Task: estimate the r²SCAN result for the Mn-Pt-Zn compound MnPtZn2 [#59].
Answer: average Bader volume per Mn atom 11.3 Å3, average Bader volume per Pt atom 21.0 Å3 and average Bader volume per Zn atom 12.3 Å3